DFT results

| formula | space group | theory | result |
|---|---|---|---|
| NiIrSn₂ | Pnnm | DFT (r2SCAN) | C_abs/V of a small sphere in water (400–700 nm) 19 μm²/μm³; C_abs/V of a small sphere in water (700–1350 nm) 6.4 μm²/μm³ |
| Ra₂MnCl₆ | P2₁/c | r2SCAN+U+rVV10 | ⟨V_Bader⟩(Ra) 29.9 Å^3; ⟨V_Bader⟩(Mn) 11.2 Å^3; ⟨V_Bader⟩(Cl) 31.7 Å^3 |
| Ca₂CuSi | Amm2 | DFT (r2SCAN) | average volume per atom 24 Å³ per atom |
| ScAgInSn | Pmmm | DFT (r2SCAN) | R at λ = 450 nm 55 %; R at λ = 550 nm 64 %; R at λ = 633 nm 65 %; R at λ = 650 nm 65 % |